Calculated properties

Calculations on NaAlSiO4 [I-4] (using the AgAlSiO4 cell parameters) with HSE06+BSE yield a binding energy E_b of the lowest-energy direct exciton of 1.266 eV and a real part of the complex refractive index at 589 nm with excitonic effects of 1.571. Experiment gives unstrained NaAlSiO4 (nephelite, P63) a refractive index of 1.537 (at 589 nm, single value).

With PBEsol, we obtain for La2TaNbO8 [C2] (under biaxial strain of -0.75% in the (100) plane) an average volume per atom of 13.4 Å^3/atom.

Calculations on BaSnHf2O6 [Fm-3m] with SevenNet-l3i5 (machine-learned potential) (remark: without LO-TO splitting) yield a highest-frequency Γ mode without LO–TO splitting of 793 cm^-1.

Calculations on Cu4P3S4 [P-1] (under biaxial strain of -1.6% in the (001) plane) with PBEsol yield a calculated minimum vertical band gap of 1.072 eV.